MgHgZn₂Se₄ (R3m, #160) / DFT (LDA) / formation energy -0.65 eV/atom
Ga2AlB2N5 (Imm2) / r2SCAN+rVV10 / formation energy -0.90 eV/atom
KHgBiBr₃Cl₃ (P1, #1) / DFT (LDA) (remark: doubtful: it includes the strain energy of another functional's geometry) / formation energy -1.19 eV/atom
Fe3PtNi2 (Cmmm) / DFT (LDA) (remark: doubtful: it includes the strain energy of another functional's geometry) / formation energy -0.06 eV/atom
VGaO3 (R-3) / DFT-HSE06 / formation energy -2.34 eV/atom
Sc₂ZrMg (Pmmm, #47) / DFT-r2SCAN / formation energy 0.03 eV/atom
Ge₂S₃ (C2/m, #12) / rVV10 (remark: doubtful: it relaxed to a cell whose proportions differ from the given one's by over 8%) / formation energy -0.33 eV/atom
Pb₂SeTe (P4/nmm, #129) / DFT-r2SCAN / formation energy -0.57 eV/atom